DFT results

1. bare Pnma-NiSi(010) (shortest cell edge along b), surface Ni atom (bonded to 5 Si, and to C and Ni of the adsorbate; 0.3 Å above the adsorbate-free surface's top heavy atom) beside intact adsorbed Ni(CO)4, coverage 0.89 per nm²: RPBE ΔSCF on r2SCAN+rVV10 geometries (remark: its lab check passed, but had no case like this; the thin slab distorts; the surface is metastable, as it has a lower form; partly dissociated, with a bond stretched by over 18%; at best metastable, as a reacted form is lower) XPS chemical shift of Ni 2p3/2 from the substrate component -0.32 eV
2. SiC [F-43m, no. 216], Nb substituting for Si at the Si core of a 90° Shockley partial, Burgers vector 1/6⟨112⟩, line along ⟨110⟩, glide plane (111), core structure: glide set, with the double-period reconstruction, one defect per 12.3 Å of line: r²SCAN (remark: this method missed its lab check in Si) Eb to the dislocation (q = +1, Eb > 0 attractive) 0.96 eV
3. aqueous cleavage of the Sn-O bond of Sn(CH3)2(OH)-OSn(OH)2CH3 (a cluster model of a tin-oxo resist) by H2O2 (keeping its O-O bond), 3 further explicit waters, etchant at 1 mol/L, a path on which the metal first binds the new group: PBE0-D3(BJ)/SMD//B3LYP-D4 (remark: this method missed its lab check; the change with temperature is unreliable; rough, as its top isn't a saddle; the metal has fewer neighbors than in many solids, so may react far more easily than its film; the metal may hold too few waters; ωB97M-V's barriers on metals are below measured ones; forms with a further bridge, which can be much lower, were left out) log10 of the per-bond transition state theory rate in s⁻¹ at 80 °C in 1 M etchant 8.5
4. GaP, substitutional copper impurity at the gallium site (Cu_Ga), charge -2, atom: Ga with 4 P at 2.32 to 2.38 Å, 3.8 Å from the defect: PBEsol ΔSCF on r2SCAN geometries (remark: such values missed their lab check, which had only other elements; one k-point can split like atoms by about 0.3 eV) Ga 2p binding energy shift with respect to the pristine bulk -0.66 eV